When orthorhombic ordered Ba0.25Sr0.25Ca0.5O (space group Cmmm) is calculated with rigid-ion Morse (force field), the VRH shear modulus G is 43.79 GPa, the modulus of elasticity (Hill average) is 111.5 GPa, the highest phonon frequency at q = 0 for the cell used in the calculation is 542.6 cm-1, the Poisson's ratio from the Hill-averaged bulk and shear moduli is 0.272, the speed of sound (longitudinal, polycrystalline) is 5.461 km/s and the polycrystalline shear wave velocity is 3.054 km/s.

When rhombohedral ordered In0.75Al0.25N (space group R-3m) is calculated with GGA-PBEsol (remark: without LO-TO splitting), the highest Γ-point phonon frequency is 607 cm-1.

When orthorhombic La3Cd2Sn2 (space group Immm) is calculated with AM05, the D(E) averaged from about 0.4 eV below to about 0.4 eV above E_F is 0.914 states/eV per atom.

We ran r2SCAN+D4 on cubic Mg2C (space group Fm-3m) (+2.25% biaxial strain in the (110) plane, other dimensions held) and found that its ΔE vs. the undeformed cell is 10.01 meV per atom and its mean in-plane normal stress in the tension-positive convention is 5.117 GPa.